## In/Ta-substituted CaTiO3 in the perovskite structure (1 Ti-site In and 1 Ti-site Ta per 8 f.u.), 0 K clamped monodomain response, lowest-energy atomic arrangement found, zero-stress geometry in P1, axes apc ≤ bpc ≤ cpc
r²SCAN+rVV10 with PBEsol's Born charges and ε∞ results
remark: this method missed its lab check; the cell is polar, so this may be a frozen ferroelectric's response; r2SCAN+rVV10 overestimates undoped CaTiO3's permittivity
smallest eigenvalue of the static dielectric tensor: 80.2
middle eigenvalue of the static dielectric tensor: 116
largest principal zero-frequency dielectric constant: 174